Simulation summary

SrFeCoP2 (I-4m2) by r2SCAN meta-GGA => average Bader volume of Sr 17.9 Å³, average Bader volume of Fe 11.4 Å³, average Bader volume of Co 11.7 Å³, average Bader volume of P 20.3 Å³
hexagonal ordered TaSe₀.₅S₁.₅ (P-6m2) by r2SCAN+rVV10 => average Bader volume of Ta 12.9 Å³, average Bader volume of Se 25.4 Å³, average Bader volume of S 23.6 Å³
hexagonal LaMg₁₄Al (P-6m2) by r2SCAN meta-GGA => average Bader volume of La 52.3 Å³, average Bader volume of Mg 19.5 Å³, average Bader volume of Al 50.9 Å³
orthorhombic DyNiC₂ (Amm2) by r2SCAN meta-GGA => average Bader volume of Dy 14.5 Å³, average Bader volume of Ni 12.3 Å³, average Bader volume of C 10.6 Å³
hexagonal CaRh₆Ge₃Si (P-6m2) by r2SCAN meta-GGA => average Bader volume of Ca 12.7 Å³, average Bader volume of Rh 16.8 Å³, average Bader volume of Ge 14.4 Å³, average Bader volume of Si 9.3 Å³
rhombohedral Sc₈N₅ (R-3m) by r2SCAN meta-GGA => average Bader volume of Sc 12.1 Å³, average Bader volume of N 14.8 Å³
orthorhombic La₂AlGe₃ (Pmm2) by r2SCAN meta-GGA => average Bader volume of La 23.8 Å³, average Bader volume of Al 15.2 Å³, average Bader volume of Ge 26.8 Å³
La2Pt4Ga3Sb (P-4m2) by r2SCAN meta-GGA => average Bader volume of La 21.5 Å³, average Bader volume of Pt 24.4 Å³, average Bader volume of Ga 14.2 Å³, average Bader volume of Sb 20.5 Å³
cubic Ti₄Rh₂N (Fd-3m) by r2SCAN meta-GGA => average Bader volume of Ti 10.0 Å³, average Bader volume of Rh 22.3 Å³, average Bader volume of N 11.8 Å³
tetragonal Tl₂CdCl₂F₂ (I4/mmm) by r2SCAN meta-GGA => average Bader volume of Tl 28.8 Å³, average Bader volume of Cd 14.3 Å³, average Bader volume of Cl 30.7 Å³, average Bader volume of F 14.1 Å³
Y10Si3Sb3 (P-62m) by r2SCAN meta-GGA => average Bader volume of Y 19.2 Å³, average Bader volume of Si 35.7 Å³, average Bader volume of Sb 38.7 Å³
orthorhombic YPu₂F₁₁ (Ibam) by r2SCAN+U => average Bader volume of Y 11.9 Å³, average Bader volume of Pu 15.8 Å³, average Bader volume of F 15.4 Å³